DFT results

At the r2SCAN level, FeRh2Zr3 (P4/mmm, #123) shows a density of states within about 0.2 eV of the Fermi level of 0.739 states/eV per atom, a spin polarisation near the Fermi level of 18.18 % and a largest spin moment on one atom of 1.922 μB. At the BEEF-vdW level, Gd2La2N3O (Pm, #6) shows a net moment of 1.75 μB per atom.